Computed values

Formula  Space group  Theory  Result
Bi2SrAs2  R-3m, no. 166  r2SCAN+rVV10  plasma frequency 3.96 eV; Fermi-surface rms average of vF 7.80 ×10⁵ m/s; ρ0 × λ 25.4 ×10⁻¹⁶ Ω m²; lowest free-carrier plasma energy 1.43 eV; largest principal plasma frequency 4.75 eV; resistivity–mean free path product along the best axis 18.0 ×10⁻¹⁶ Ω m²
Co3Fe  Imma, no. 74  DFT-r2SCAN  volume 11.2 Å³ per atom
FeTi3As2  P-4m2, no. 115  DFT-r2SCAN  bulk modulus B0 145 GPa
SrCa6Rh  C2/c  DFT-r2SCAN  average Bader charge of Sr 0.40 e; average Bader charge of Ca 0.58 e; average Bader charge of Rh -3.86 e
Ag5S2F  Cm, no. 8  DFT-r2SCAN  dNN(Ag–F) 2.36 Å; dNN(Ag–S) 2.46 Å
IrFe3Ta2  P6_3/mmc, no. 194  DFT-r2SCAN  formation energy -0.24 eV per atom
NiMg2Ge2  C2/m, no. 12  DFT-r2SCAN  Im ε_inter at ħω = 3 eV 19; Im ε_inter at ħω = 5 eV 8.5
Pd3Bi2S2  C2/m  DFT-r2SCAN  worst-axis ρ0λ 40.1 ×10⁻¹⁶ Ω m²
Ga5AgSe8  P-42m, no. 111  r2SCAN+rVV10  bulk modulus B0 43 GPa
Pd3Cu2Ag3  Immm  DFT-r2SCAN  dNN(Pd–Cu) 2.59 Å; dNN(Cu–Ag) 2.64 Å; dNN(Pd–Ag) 2.81 Å
Bi3Pt2  R-3c, no. 167  r2SCAN+rVV10  worst-axis ρ0λ 21.0 ×10⁻¹⁶ Ω m²
K2ReH9  P-62m  DFT-r2SCAN  mh* along c 3.4 mₑ
ordered CaIn0.5Ga0.5  P4/mmm, no. 123  DFT-r2SCAN  number of electrons in occupied 4p states per Ga atom 2.7; DOS-weighted average of E − EF over occupied Ga 4p states -1.50 eV
ordered Ba0.5Sr0.5PdIn2  Amm2, no. 38  DFT-r2SCAN  average Bader charge of Ba 1.19 e; average Bader charge of Sr 1.37 e; average Bader charge of Pd -1.03 e; average Bader charge of In -0.13 e
Ta4GaTe6Se2  Imm2, no. 44  r2SCAN+rVV10  magnetisation μ0M 0.035 T
HfSc3Sb4  Cmmm, no. 65  r2SCAN+rVV10  dNN(Hf–Sb) 2.90 Å; dNN(Sc–Sb) 2.91 Å